Simulation summary

heavily gallium-doped ZnTe (F-43m, 1.1×10²¹ dopant atoms/cm³ on 6.25% of the zinc sites), regular array of uncharged dopant atoms, r2SCAN+rVV10-optimized cell of the undoped host, spin-orbit effects omitted by HSE06 on r²SCAN geometries (remark: not checked against measurements; its carriers are neither clearly free nor bound) → mean energy of the minority-spin Ga s level in the conduction band (above the valence band edge) 2.42 eV, bottom of the minority-spin Ga s level in the conduction band (above the valence band edge) 2.26 eV, top of the minority-spin Ga s level in the conduction band (above the valence band edge) 2.48 eV, filling of the minority-spin Ga s level in the conduction band 0.0 %, share on Ga of the minority-spin Ga s level in the conduction band 32 %